formula; symmetry; functional; result
Y4GeTe2Se; P2/m; r²SCAN+rVV10; states at Fermi level with spin-orbit coupling 0.35 per eV per atom
BaAuSe3; P21/m; r²SCAN+rVV10; states at Fermi level with spin-orbit coupling 0.11 per eV per atom
Y2WIr3; P6_3/mmc; r²SCAN; "states at Fermi level with spin-orbit coupling 0.75 per eV per atom; cohesive energy with spin-orbit coupling 6.57 eV/atom"
Au5Zn4Al; P4/mmm; r²SCAN; states at Fermi level with spin-orbit coupling 0.24 per eV per atom
Y3Ir2PtIn3; P-62m; r²SCAN; states at Fermi level with spin-orbit coupling 0.58 per eV per atom
VCr3Ir12; P4/mmm; r²SCAN; "states at Fermi level with spin-orbit coupling 0.70 per eV per atom; cohesive energy with spin-orbit coupling 6.06 eV/atom"
UAu2Si2; P4/nmm; r²SCAN; states at Fermi level with spin-orbit coupling 0.52 per eV per atom
YIr2In5; Immm; r²SCAN; states at Fermi level with spin-orbit coupling 0.36 per eV per atom
Ti3Au2Zn4; C2/m; r²SCAN; states at Fermi level with spin-orbit coupling 0.54 per eV per atom
Ir2MnGa; P4/mmm; r²SCAN; states at Fermi level with spin-orbit coupling 0.43 per eV per atom
Ba2NiAu; Amm2; r²SCAN; states at Fermi level with spin-orbit coupling 0.63 per eV per atom
YbZr(PO4)2; C2; r²SCAN; states at Fermi level with spin-orbit coupling 0.64 per eV per atom
YCoSn2; Immm; r²SCAN; states at Fermi level with spin-orbit coupling 0.42 per eV per atom
Nb4WGe3; I4/mcm; r²SCAN; states at Fermi level with spin-orbit coupling 0.57 per eV per atom
Pt7Ag6; R-3m; r²SCAN; states at Fermi level with spin-orbit coupling 0.50 per eV per atom
LaIr2Ge; I4_1/amd; r²SCAN; states at Fermi level with spin-orbit coupling 0.33 per eV per atom